First-principles data

According to PET-MAD-S 1.6 (machine-learned potential), Ca4Mg6ZnIn3 (P1) has a bulk elastic modulus of 35 GPa.
At the MS-B86bl level, the (101) surface plane of Y3AgZn2 (P4/mmm) (10.1 Å film) shows a work function of 3.19 eV.
At the DFT-HSE06 level, the (11-20) surface plane of ZnNbF6 (P312) (7.5 Å film) shows a work function of 5.29 eV.
According to SCAN, the (010) surface of Pb4SSe3 (C2/m) (6.4 Å film) has an ionization potential (IP) of 4.58 eV.
According to WC, RbKCdO2 (I4mm) (remark: doubtful: it includes the strain energy of another functional's geometry) has a formation energy of -1.20 eV atom⁻¹.
At the PET-OMAD-S (machine-learned potential) level, TaCo (Cmcm) shows an atomic volume of 13.7 A^3/atom.
At the rVV10 level, a Zn_Si center in SiS2 (P21/c) (1 in 12) shows a total magnetization of the cell of 2 Bohr magnetons and a maximum site-projected spin moment of 0.255 Bohr magnetons.
At the DFT-PBEsol level, the (100) surface of PrTiGe (P4/nmm) (8.0 Å film) (remark: doubtful) shows an average DOS within approximately ±0.2 eV of the Fermi level of 2.588 states/eV per atom.
According to r2SCAN+D3(BJ), a neutral O vacancy (site 2 of 6) in Cd3InAlO6 (R3m) (33-atom cell, from the pure elements) (remark: doubtful: it includes the strain energy of another functional's geometry) has a formation energy E_f of 2.65 eV.
At the DFT-r2SCAN level, MgSc2Si2 (P4/mbm) shows a spectral reflectance at 589 nm of 53.30 %, a refractive index at 589 nm of 3.506, a k at 589 nm of 3.119, a refractive index at 193 nm of 1.482 and a k at 193 nm of 2.289.
According to DFT-PBEsol, the (100) surface plane of PdPtGe (I-4m2) (6.0 Å film) (remark: doubtful: the k-mesh, or the interpolation on it, may be too coarse) has a work function of 4.76 eV.
At the DFT-PBEsol level, Li3VO4 (P2/c) shows a directionally averaged hole effective mass (harmonic mean) of 1.341 mₑ.
According to DFT-HSE06, a Sn_Nb center in a sheet of PdNb2Te6 (1 in 6) (remark: doubtful) has a work function of 4.95 eV.
According to DFT-r2SCAN, RbKGe2H6 (Pm) has a formation energy of -0.18 eV atom⁻¹.
At the DFT-r2SCAN level, Cs3La3Te5S (Cm) shows an atomic volume of 42.1 A^3/atom.
According to DFT-r2SCAN, a Pt_In⁰ center in V6PtIn (Pm-3) (32-atom cell, from the pure elements) has a formation energy E_f of -2.33 eV.
According to DFT-r2SCAN, Cu3AsTe4 (Pmn21) has an average DOS within approximately ±0.4 eV of the Fermi level of 0.402 states/eV per atom.
At the DFT-HSE06 level, CuInSnTe4 (I-4) shows a lattice constant a of 6.135 Å, a lattice constant c of 12.35 Å, a calculated density of 5.768 g/cm³, a mean NN distance of 2.678 Å and a mean interatomic distance between tellurium and its 3 nearest neighbouring atoms of 2.740 Å.
According to DFT-HSE06, the (100) surface of CaScTiPt2 (I-4m2) (13.1 Å film) (remark: doubtful: it includes the strain energy of another functional's geometry) has an E_surf of 1.34 J m⁻².
According to DFT-r2SCAN, HfMoSn2Se8 (C2/m) (remark: not the ground state; doubtful: it includes the strain energy of another functional's geometry) has a formation energy of -0.66 eV atom⁻¹.
At the PET-OMat-S (machine-learned potential) level, Sr4Ag2Cu2BiAs3 (Imm2) shows an atomic volume of 25.7 A^3/atom.
According to MS-B86bl, TaW3Mo8 (Immm) (remark: doubtful: it includes the strain energy of another functional's geometry) has a formation energy of -0.06 eV atom⁻¹.
At the PET-OMat-S (machine-learned potential) level, the (100) surface plane of VCu3O6 (Cmc21) (7.9 Å film) shows an E_surf of 0.35 J m⁻².
At the r2SCAN+SOC level, a V_Zn⁰ center (site 3 of 3) in MgHg2Zn3Te6 (P3m1) (48-atom cell, from the pure elements) (remark: doubtful: it includes the strain energy of another functional's geometry) shows a formation energy E_f of 2.06 eV.